{"compound": "Cu₂ClBr", "space_group": "Pmc2₁, orthorhombic", "method": "PBEsol", "volume [Å³/atom]": 20}
{"compound": "B₄N₂AsP", "space_group": "R3m, rhombohedral", "system": "m/n superlattice, m = 1, n = 1", "method": "PBE", "volume [Å³/atom]": 9}
{"compound": "Ni₄SiGe₃", "space_group": "Pm, monoclinic", "method": "PBEsol", "volume [Å³/atom]": 13}
{"compound": "YHO2", "space_group": "P21/m", "method": "r2SCAN", "volume [Å³/atom]": 11}